Computed values

Q: What does r2SCAN+rVV10 give for Tl(NH3)2Cl [C2/c, no. 15]?
A: The square root of the a-axis mean-square displacement of Tl at 298 K is 0.227 Å, the rms vibrational amplitude of Tl in the b direction at 298 K is 0.190 Å, the rms displacement of Tl along c at 298 K is 0.245 Å, the square root of the a-axis mean-square displacement of N at 298 K is 0.184 Å, the rms vibrational amplitude of N in the b direction at 298 K is 0.224 Å and the rms displacement of N along c at 298 K is 0.229 Å.

Task: estimate the r2SCAN result for the 193Ir Mössbauer spectrum of Ca8Ir2Pd [Cm].
Answer: Ir Mössbauer ΔE_Q -1.67 mm/s, principal component of the electric field gradient at the iridium site -10.8 ×10²¹ V/m² and iridium electric field gradient (EFG) asymmetry parameter 0.20

Task: estimate the GW (G₀W₀@HSE06) result for Cu2ZnSnSe3S [Cm].
Answer: theoretical direct band gap 1.00 eV
As measured, Cu2ZnSn(S0.25Se0.75)4 (alloy, kesterite, I-4) has an optical gap of 1.1 eV (film, solar cell absorber, S/(S+Se) ratio by EDS, external quantum efficiency).

Task: estimate the r2SCAN+rVV10 result for Ba2ZrO4(001)/Y2Ge2O7(001).
Answer: interface separation energy 1.16 J m-2, closest atomic contact across the interface 1.74 Å and interface dipole potential -3.12 eV

Task: estimate the HSE06 result for a Si-for-O substitution (SiO) in In–Ga–Zn–O glass (14.3 at.% In, 14.3 at.% Ga, 14.3 at.% Zn and 57.1 at.% O) (averaged over sites) (remark: this method failed its lab check; a learned potential made the glass; only 2 of 6 sites gave a value).
Answer: trap depth E_c − E_t (+/0) -0.07 eV

Task: estimate the r2SCAN+rVV10 with HSE06 band edges result for a LaSb(100)/ZnAl2S4(100) Schottky contact (remark: this method failed a lab check: a barrier's change between two metals on one substrate).
Answer: n-SBH 0.86 eV and p-SBH 2.56 eV

Task: estimate the r2SCAN+rVV10 with HSE06 band edges result for a BiF3(101)/MnTe(0001) junction (remark: this method missed its lab check).
Answer: band offset CBM(film) − CBM(substrate) -0.09 eV

Task: estimate the r2SCAN+rVV10 result for RbPdAuCl6 [Cm].
Answer: principal component of the electric field gradient at the gold site 4.84 ×10²¹ V/m² and gold electric field gradient (EFG) asymmetry parameter 0.69

Q: What does r2SCAN give for VSbO5 [C2/c, no. 15] (for T = 600 K)?
A: The cubic-to-harmonic force ratio in percent at classical thermal displacements is 21, the four-phonon percentage of the total scattering rate of heat-carrying phonons is 40 and the percentage of lattice thermal conductivity from wave-like tunnelling is 25.

Task: estimate the r2SCAN + SOC result for Fe4Ga [I4/m].
Answer: orbital contribution to the Fe magnetic moment with spins oriented along the c axis 0.051 μB and orbital magnetic moment of iron with spins along the a axis 0.057 μB

Task: estimate the r2SCAN+rVV10 result for KAuS2 [P4/mbm, no. 127].
Answer: principal component of the electric field gradient at the gold site 23.2 ×10²¹ V/m² and gold electric field gradient (EFG) asymmetry parameter 0.45

Task: estimate the r2SCAN + SOC result for La2MgNi9 [R3m].
Answer: magnetocrystalline anisotropy constant -0.17 MJ/m³ and E_MAE -0.021 meV per magnetic atom

Task: estimate the r2SCAN result for HfPt5Sb [P4/mmm, no. 123].
Answer: principal component of the electric field gradient at the hafnium site -5.04 ×10²¹ V/m², absolute value of the nuclear quadrupole coupling constant of hafnium 410 MHz and maximum hafnium nuclear quadrupole resonance (NQR) frequency 88.0 MHz

Task: estimate the r2SCAN result for 197Au Mössbauer spectroscopy of Pt3Cu2Au [Fddd, no. 70].
Answer: Au Mössbauer ΔE_Q 0.94 mm/s, principal component of the electric field gradient at the gold site 7.83 ×10²¹ V/m² and gold electric field gradient (EFG) asymmetry parameter 0.93

Q: What does r2SCAN + SOC give for Bi3SbSe6 [P21/m, no. 11] (remark: The undoped crystal's own electrons and holes change the coefficient by 10 μV/K or more up to 10¹⁸ per cm³ at 600 K and up to 10¹⁹ at 900 K, and the second set's often at heavier doping and lower temperature too. Those values, of which some even have their sign reversed, hang on the gap, and on giving electrons and holes the same relaxation time. r2SCAN usually makes a gap too narrow. HSE06 gives these bands a gap of 0.86 eV)?
A: The undoped electrical conductivity over relaxation time along the best-conducting direction at 300 K is 1.8e-05 ×10¹⁸ per Ω m s and the undoped electrical conductivity normalised by relaxation time τ (second principal axis, 300 K) is 8.9e-06 ×10¹⁸ per Ω m s.

Q: What does r2SCAN give for the 193Ir Mössbauer spectrum of LaRhIr2Al4 [R-3m]?
A: The Ir Mössbauer ΔE_Q is -0.18 mm/s, the principal component of the electric field gradient at the iridium site is -1.18 ×10²¹ V/m² and the iridium electric field gradient (EFG) asymmetry parameter is 0.00.